crystal, space group, system, theory, remark, highest zone-center phonon frequency [cm⁻¹]
Hf2PtS6, P-3m1, "ε_[11-20] = +1%, uniaxial", rVV10, without LO-TO splitting, 321
GaBAs2, P-4m2, at 3 GPa, r²SCAN, without LO-TO splitting, 631
LaAuO2, R-3m, -, MACE-MPA-0 (machine-learned potential), without LO-TO splitting, 590
GaAl5PAs5, P3m1, -, SevenNet-l3i5 (machine-learned potential), without LO-TO splitting, 398
AlSiCN, P3m1, -1.2% isotropic strain within the (0001) plane, GGA-PBEsol, without LO-TO splitting, 818
ordered NbW0.5Mo0.5, P4mm, -, HSE06, without LO-TO splitting, 265
Sr2CN2BrI, Cm, -, GGA-PBEsol, without LO-TO splitting, 2009
Ir2CoNi, C2/m, -, r²SCAN, without LO-TO splitting, 262
TaAl3, Pm-3m, -, HSE06, without LO-TO splitting, 338
Ag4Cu, I4/mmm, -, GGA-PBEsol, without LO-TO splitting, 199
Ta5W, P-3m1, P = 8 GPa, GGA-PBEsol, without LO-TO splitting, 191
Ta5Mo, Cmmm, -, EAM (force field), without LO-TO splitting, 194